DFT results

orthorhombic GeTe, at 4 GPa by mBEEF -> density of states within about 0.4 eV of the Fermi level 0.160 states/eV per atom
ZnLi3Ni8Ge4 in No. 139 by DFT (LDA) -> density of states within about 0.4 eV of the Fermi level 0.511 states/eV per atom
Hg5SnSe5Te in No. 10, at 3 GPa by DFT-PBEsol -> density of states within about 0.4 eV of the Fermi level 0.332 states/eV per atom
MoNbS4 in Pmmn, on the lattice of MoReS4 by DFT (LDA) -> density of states within about 0.4 eV of the Fermi level 0.546 states/eV per atom
Pd3Te8 in R-3, at 8 GPa by MS0 -> density of states within about 0.4 eV of the Fermi level 0.424 states/eV per atom
MnZr2S4 in No. 227, no spin by SCAN+rVV10 -> density of states within about 0.4 eV of the Fermi level 0.821 states/eV per atom
SnNi2Sr2Si3 in No. 8, +1.5% uniaxial strain along [100] by DFT (r2SCAN) -> density of states within about 0.4 eV of the Fermi level 0.427 states/eV per atom, energy relative to the unstrained cell 1.354 meV/atom, uniaxial stress, positive in tension 1.398 GPa
Ti2WMoSe8 in Cm by DFT (r2SCAN) -> density of states within about 0.4 eV of the Fermi level 0.519 states/eV per atom